Calculated properties

Q: What does SevenNet-l3i5+D3(BJ) (machine-learned potential) give for La₂Au₂S₅O [P1]?
A: The formation energy is -1.3 eV/atom.

Task: estimate the hybrid DFT (HSE06) result for LaCuZnGa₂ [I-4m2].
Answer: formation energy -0.5 eV/atom

Q: What does optB88-vdW give for SnZnS₂ [P6₃mc]?
A: The formation energy is -0.7 eV/atom.

Q: What does rSCAN give for Sn₂Ge₄SiC [Fmm2] (remark: doubtful: it includes the strain energy of another functional's geometry)?
A: The formation energy is 0.3 eV/atom.

Q: What does DFT (PBEsol) give for Sr₃Ca₃Ag₄Zn₂ [C2/m]?
A: The formation energy is -0.2 eV/atom.

Q: What does optB88-vdW give for Cu₂Sn₃ [P-3m1] (remark: doubtful: it includes the strain energy of another functional's geometry)?
A: The formation energy is 0.2 eV/atom.

Task: estimate the SevenNet-l3i5 (machine-learned potential) result for Al₄PAsSb₂ [P-4m2].
Answer: formation energy -0.3 eV/atom

Task: estimate the RPA@r2SCAN result for ScAgPb [F-43m].
Answer: formation energy -0.3 eV/atom

Q: What does DFT (LDA) give for scheelite-type SrMoO4 [I41/a]?
A: The formation energy is -2.9 eV/atom.
In experiments on it, the formation enthalpy is -370 kcal/mol (298 K).

Q: What does DFT (LDA) give for In₂PbI₄ [C2/m] (remark: doubtful: it includes the strain energy of another functional's geometry)?
A: The formation energy is -0.7 eV/atom.

Q: What does DFT (LDA) give for Mg₂CdZn₂S₅ [R3m] (remark: doubtful: it includes the strain energy of another functional's geometry)?
A: The formation energy is -1.1 eV/atom.

Q: What does DFT (LDA) give for Ga₅AlP₃As₃ [P3m1] (remark: doubtful: it includes the strain energy of another functional's geometry)?
A: The formation energy is -0.4 eV/atom.

Task: estimate the rVV10 result for VN2F4 [P-1].
Answer: formation energy -2.1 eV/atom

Q: What does DFT (PBEsol) give for CsNa2As [R-3m]?
A: The formation energy is -0.3 eV/atom.

Q: What does DFT (r2SCAN) give for CaRu₃SnGe [P-6m2] (remark: doubtful)?
A: The formation energy is -0.1 eV/atom.

Q: What does DFT (PBEsol) give for Zn₄TaPN₆ [Cm]?
A: The formation energy is -0.5 eV/atom.

Task: estimate the TM result for K₃ClBr₂ [P-3m1].
Answer: formation energy -2.0 eV/atom

Q: What does TM give for Ta₂CoAl₃ [R-3m]?
A: The formation energy is -0.4 eV/atom.

Q: What does mBEEF give for Gd6TeO12 [R-3] (remark: doubtful: it includes the strain energy of another functional's geometry)?
A: The formation energy is -3.3 eV/atom.

Q: What does RPA@r2SCAN give for Ti2CO [R3m]?
A: The formation energy is -1.8 eV/atom.

Task: estimate the r2SCAN+SOC result for ordered Sc₀.₄In₀.₆N [Imm2].
Answer: formation energy -0.8 eV/atom

Task: estimate the DFT (PBEsol) result for Cu₃Ag [Cmmm].
Answer: formation energy 0.1 eV/atom

Q: What does r2SCAN+rVV10 give for Hf₃Ti₃Fe₄Ni₂ [I4/mmm]?
A: The formation energy is -0.2 eV/atom.

Task: estimate the PET-OMat-S (machine-learned potential) result for LiCd₂GaSe₄ [I-4].
Answer: formation energy -0.8 eV/atom